formula, symmetry, case, functional, remark, result
a-HfO2 (6.7 OH/nm²), -, "surface O atom (bonded to H and Hf, and to Hf of the adsorbate; level with the adsorbate-free surface's top heavy atom; one of 2 alike) beside reacted Hf(NMe2)4 (turned into C8H25HfN4 (with H from the slab, on Hf and O)), coverage = 0.84/nm2", r²SCAN on r²SCAN+rVV10 geometries, "one small patch, and a learned potential made the glass; other products may be lower", O Bader charge (ground state) -1.32 e; Bader charge of O with the core hole (hole charge included) -0.82 e; difference between the highest and lowest initial-state O 1s shifts of like atoms 0.16 eV
α-quartz silicon(IV) oxide, No. 154, "Se on the O site, net charge 0 e", r2SCAN, -, "O Bader charge (mean of 2 atoms, 3.3 Å from defect centre) -1.62 e; Si Bader charge (one atom, 3.6 Å from the defect center) 3.23 e; O Bader charge (one atom, 3.8 Å from the defect center) -1.62 e; Si Bader charge (one atom, 4.5 Å from the defect center) 3.23 e; Si Bader charge (one atom, 4.8 Å from the defect center) 3.23 e; O Bader charge (one atom, 4.9 Å from the defect center) -1.61 e"
α-aluminum(III) oxide, -, "Rh on the Al site, net charge 0 e", r2SCAN, -, "O Bader charge (mean of 6 atoms, 2.0 Å from defect centre) -1.48 e; Al Bader charge (one atom, 2.6 Å from the defect center) 2.51 e; Al Bader charge (mean of 3 atoms, 2.8 Å from defect centre) 2.51 e; O Bader charge (mean of 3 atoms, 3.2 Å from defect centre) -1.67 e; Al Bader charge (mean of 3 atoms, 3.3 Å from defect centre) 2.51 e"